Computed values

LDA gives MnFeSe$_2$ (space group P-4m2) a D(E) averaged from about 0.2 eV below to about 0.2 eV above E$_F$ of 0.884 states/eV per atom, a ⟨v$_F$⟩ of 2.132 10⁵ m/s, a spin polarisation near the Fermi level of -31.67 % and a highest spin magnetic moment among all atomic sites of 1.153 μ_B.
PET-MAD-S 1.6 (machine-learned potential) gives Ag$_4$CuAl$_5$ (space group P-6m2) (-2.25% axial strain along [0001] at fixed cross-section) a strain energy E$_s$ of 4.293 meV per atom and a tension-positive uniaxial stress of -3.882 GPa.
HSE06 gives SnPbSeTe (space group R3m) a calculated VBM–CBM gap of 0.50 eV.
PET-OMat-S (machine-learned potential) gives Cd$_6$SSe$_2$Te$_3$ (space group P3m1) a G$_H$ of 13.96 GPa, an aggregate Young's modulus Y (VRH) of 37.51 GPa, a second-order elastic constant C$_{11}$ of 62.51 GPa, a second-order elastic constant C$_{12}$ of 30.03 GPa, a second-order elastic constant C$_{13}$ of 26.60 GPa and a second-order elastic constant C$_{33}$ of 68.41 GPa.
PBEsol gives NiRhCo$_2$ (space group P3m1) (at the lattice parameters of RuRhCo$_2$) a ⟨d$_{NN}$⟩ of 2.488 Å and an average Ni-site bond length (12 nearest neighbors) of 2.583 Å.
LDA predicts that Ta$_2$Nb$_3$N$_5$ (space group R-3m) has a D(E) averaged from about 0.2 eV below to about 0.2 eV above E$_F$ of 0.458 states/eV per atom.
PBE+D3 gives LuGaAl$_2$O$_6$ (space group R3) ((10-10) biaxial strain, ε$_∥$ = +2.4%, ε$_⊥$ = 0) (remark: doubtful) a m$_h$* (harmonic average over directions) of 2.946 m₀.
rev-vdW-DF2 predicts that Mo$_4$S$_3$Te$_5$ (space group Cm) (-2.25% axial strain along [100] at fixed cross-section) has a strain energy E$_s$ of 2.071 meV per atom and a tension-positive uniaxial stress of -1.294 GPa.